DFT results

Crystal & System & Functional & Remark & Result \\
\hline
amorphous In-Ga-Zn oxide (In:Ga:Zn = 1:4:1) & Ga atom (bonded to 4 O; 2.47 Å from the defect) at interstitial H (charge -1; as H on metal; nearest metals Ga at 1.6 Å, Ga at 1.6 Å, Ga at 2.5 Å, Ga at 3.1 Å and Ga at 3.3 Å) & r2SCAN & such values missed their lab check; a learned potential made the glass; usually not the lowest form at this charge; includes a lasting rearrangement of the glass & quadrupole coupling C_Q of ⁷¹Ga -14.7 MHz; field-gradient asymmetry η 0.23 \\
amorphous oxide of Ga and Zn in the atomic ratio 5:1 & Ga atom (with a share of the trapped electrons; neighbours O at 1.87, 1.88 and 1.93 Å; nearest metal Ga at 2.40 Å; 1.57 Å from the defect) at an O vacancy (charge 0; the missing O was bonded to 3 Ga; nearest metals Ga at 1.4 Å, Ga at 1.6 Å, Ga at 2.6 Å, Ga at 3.3 Å and Ga at 3.3 Å) & LAK on r2SCAN geometries & such values missed their lab check; a learned potential made the glass; includes a lasting rearrangement of the glass & quadrupole coupling C_Q of ⁷¹Ga -28.4 MHz; field-gradient asymmetry η 0.69 \\
amorphous oxide of In and Ga in the atomic ratio 1:5 & Ga atom (bonded to 5 O; 3.82 Å from the defect) at an O vacancy holding one H (charge +1; as H on metal; the missing O was bonded to 3 Ga; nearest metals Ga at 1.7 Å, Ga at 2.1 Å, Ga at 2.2 Å, Ga at 3.4 Å and Ga at 3.6 Å) & LAK on r2SCAN geometries & such values missed their lab check; a learned potential made the glass; the structure isn't a minimum in HSE06 & quadrupole coupling C_Q of ⁷¹Ga -20.3 MHz \\
Ga$_{2}$O$_{3}$ in the amorphous phase & Ga atom (bonded to 5 O; 3.52 Å from the defect) at interstitial H (charge -1; as H on metal; nearest metals Ga at 1.6 Å, Ga at 2.5 Å, Ga at 3.0 Å, Ga at 3.2 Å and Ga at 3.3 Å) & LAK on r2SCAN geometries & such values missed their lab check; a learned potential made the glass; usually not the lowest form at this charge; includes a lasting rearrangement of the glass; the sign means little, as η is near 1 & quadrupole coupling C_Q of ⁷¹Ga 24.1 MHz \\
amorphous oxide with a metal composition of In:Ga:Zn = 2:3:1 & Ga atom (bonded to 5 O at 1.83 to 2.04 Å), sample 5, generated by quenching, no defect introduced & HSE06 on r2SCAN geometries & such values missed their lab check; a learned potential made the glass & quadrupole coupling C_Q of ⁷¹Ga -13.8 MHz \\
amorphous oxide of In and Ga in the atomic ratio 1:2 & Ga atom (bonded to 4 O; 3.70 Å from the defect) at an O vacancy (charge 0; the missing O was bonded to 3 Ga; nearest metals Ga at 1.4 Å, Ga at 1.6 Å, Ga at 2.3 Å, In at 3.2 Å and In at 3.7 Å) & r2SCAN & such values missed their lab check; a learned potential made the glass; includes a lasting rearrangement of the glass & quadrupole coupling C_Q of ⁷¹Ga -16.2 MHz; field-gradient asymmetry η 0.49 \\
amorphous oxide of Ga and Zn in the atomic ratio 1:1 & Ga atom (bonded to 4 O; 2.45 Å from the defect) at interstitial H (charge +1; as a hydroxyl; nearest metals Ga at 2.4 Å, Zn at 2.5 Å, Ga at 2.6 Å, Zn at 3.1 Å and Zn at 3.1 Å) & r2SCAN & such values missed their lab check; a learned potential made the glass; includes a lasting rearrangement of the glass & quadrupole coupling C_Q of ⁷¹Ga 14.2 MHz; field-gradient asymmetry η 0.39 \\
amorphous oxide of Ga and Zn in the atomic ratio 2:1 & Ga atom (bonded to 5 O; to 4 O without the defect; 2.49 Å from the defect) at interstitial H (charge -1; as a hydroxyl; nearest metals Ga at 2.5 Å, Zn at 2.6 Å, Ga at 2.7 Å, Zn at 2.7 Å and Zn at 2.9 Å) & LAK on r2SCAN geometries & such values missed their lab check; a learned potential made the glass; metals trap two of the electrons; includes a lasting rearrangement of the glass & quadrupole coupling C_Q of ⁷¹Ga -17.0 MHz \\